Simulation summary

SOGGA run on Mo1 Ta1 W2 [Fm-3m, No. 225], (110)-oriented surface, 6.7 Å film finished: work function φ = 4.76 eV
BEEF-vdW run on Ge1 Pt2 [P31m, No. 157], point defect Ir_Ge (site 1 of 2), 1 in 9 finished: DOS within ~0.4 eV of E_F = 0.541 states/eV per atom
HSE06 hybrid DFT run on Nb1 Rh1 [Pmma, No. 51], (110)-oriented surface, 5.1 Å film finished: DOS within ~0.2 eV of E_F = 0.476 states/eV per atom
r2SCAN+D3(BJ) run on Au1 In1 Te2 [Pccm, No. 49], two-dimensional (2D) nanosheet, 1 layer finished: formation energy = -0.15 eV per atom
BEEF-vdW run on Ga4 N3 P1, (11-20) thin film, about 8 Å thick (on the ordered crystal's own axes) finished: conduction band minimum below the vacuum level = 4.61 eV
SevenNet-0 (machine-learned potential) run on Al3 Ga1 In3 P7 [Cm, No. 8], neutral point defect In_Al (site 2 of 3), 42-atom cell, from the pure elements finished: E_form = 0.76 eV
r2SCAN meta-GGA run on Ge1 In4 S3 [I4/mmm, No. 139], (100)-oriented surface, 8.4 Å film finished: DOS within ~0.2 eV of E_F = 0.245 states/eV per atom
DFT-LDA run on Ga1 Mn1 Ni2 [I4/mmm, No. 139] finished: theoretical band gap = 0.00 eV [lab value: Ga1 Mn1 Ni2 (phase not stated): band gap = 0 eV (metallic, no gap)]
r2SCAN meta-GGA run on SrRh2Zn2 [I4/mmm], (100) surface, 4.3 Å film finished: surface energy = 1.14 J/m²
DFT-LDA run on In3 Pu1 [Pm-3m, No. 221], neutral point defect v_In, 32-atom cell finished: DOS within ~0.4 eV of E_F = 1.728 states/eV per atom, net magnetic moment of the simulation cell (spin only) = 0.000 μ_B, largest single-site spin moment (m_max) = 5.182 μ_B
LDA+U run on Cl1 H1 Ni1 O1 [Cm, No. 8] finished: largest single-site spin moment (m_max) = 1.674 μ_B
r2SCAN+D3(BJ) run on C1 N2 Zn1 [I-42d, No. 122], (110)-oriented surface, 15.5 Å film finished: VBM depth below vacuum = 6.28 eV
r2SCAN+D3(BJ) run on B5 N3 P2 [Imm2, No. 44], neutral point defect B_P, 70-atom cell, from the pure elements (remark: doubtful: it includes the strain energy of another functional's geometry) finished: E_form = 0.82 eV
r2SCAN meta-GGA run on Cl2 F1 Rb1 [Cm, No. 8], point defect S_F, 1 in 9 finished: theoretical largest energy gap near the Fermi level = 1.689 eV, theoretical energy gap between occupied and unoccupied states = 0.527 eV
rev-vdW-DF2 run on Ni2 Pt1 Si3 [R3m, No. 160], neutral point defect Si_Pt, 24-atom cell, from the pure elements (remark: doubtful: it includes the strain energy of another functional's geometry) finished: E_form = 0.44 eV
DFT-LDA run on BiGaO3 [Pmc21], (010) surface, 17.6 Å film finished: conduction band minimum below the vacuum level = 4.41 eV
BLYP run on M-type LuTaO4, point defect Ru_Lu, 1 in 4 finished: net magnetic moment of the simulation cell (spin only) = 1 μ_B, largest single-site spin moment (m_max) = 0.828 μ_B
HSE06 hybrid DFT run on Y2AlN3 [C2/m] finished: average distance from Y to its 6 nearest neighbors = 2.386 angstrom
PET-OMat-S (machine-learned potential) run on CaAuInGa [Cmc21] (remark: without LO-TO splitting) finished: highest-frequency Γ mode without LO–TO splitting = 179 cm-1
TM run on Cu5 Ti1 [F-43m, No. 216], neutral point defect v_Ti, 24-atom cell (remark: doubtful: the average over energy may be far from the value at the Fermi level itself, and can even change the other way) finished: DOS within ~0.4 eV of E_F = 0.590 states/eV per atom
r2SCAN meta-GGA run on Al2 Mo1 Ta2 W3 [Pm, No. 6] finished: volume = 15.9 A^3/atom
r2SCAN meta-GGA run on Fe2 Ni7 [P-62m, No. 189], neutral point defect v_Fe, 27-atom cell, Ni-rich finished: E_form = 1.17 eV
GGA-PBEsol run on Ba9 In4 [I4/m, No. 87], (101)-oriented surface, 10.8 Å film finished: theoretical band gap = 0.00 eV
SOGGA run on La4 O1 [R-3m, No. 166], point defect Y_La (12-fold site), 1 in 28 finished: DOS within ~0.4 eV of E_F = 1.033 states/eV per atom
MACE-MPA-0 (machine-learned potential) run on Hf2Ni4ZnIn [P-3m1] finished: modulus of rigidity (Hill average) = 55.78 GPa, Hill Young's modulus E_H = 148.4 GPa, elastic stiffness constant C11 = 218.9 GPa, elastic stiffness constant C12 = 110.1 GPa, elastic stiffness constant C13 = 102.7 GPa, elastic stiffness constant C33 = 242.1 GPa
r2SCAN+rVV10 run on ScVO3 [Pnma], (001) surface, 7.5 Å film finished: net magnetic moment μ = 0.40 μB/atom
r2SCAN meta-GGA run on Fe1 Ni3 [P4/nmm, No. 129], (100)-oriented surface, 7.3 Å film finished: DOS within ~0.2 eV of E_F = 0.855 states/eV per atom, spin polarization near E_F = -61.53 %, largest single-site spin moment (m_max) = 3.111 μ_B
MEAM (force field) run on Al5 Ni1 [P-3m1, No. 164], (10-10)-oriented surface, 7.3 Å film finished: surface energy = 0.95 J/m²
r2SCAN+D3(BJ) run on Br1 Cl1 [Cmcm, No. 63], neutral point defect v_Cl, 32-atom cell finished: net magnetic moment of the simulation cell (spin only) = 0.999 μ_B, largest single-site spin moment (m_max) = 0.135 μ_B
DFT-LDA run on HfW2TiO8 [Imm2] finished: DOS within ~0.4 eV of E_F = 0.422 states/eV per atom
HSE06 hybrid DFT run on Al4 Cu9 [P-43m, No. 215], neutral point defect v_Al (11-fold site), 52-atom cell, Al-rich (remark: doubtful: it includes the strain energy of another functional's geometry) finished: E_form = 2.26 eV
r2SCAN+D3(BJ)-ATM run on S1 Te1 [P1, No. 1], point defect Br_S (site 1 of 3), 8.33% Br finished: theoretical largest energy gap near the Fermi level = 0.341 eV, theoretical energy gap between occupied and unoccupied states = 0.000 eV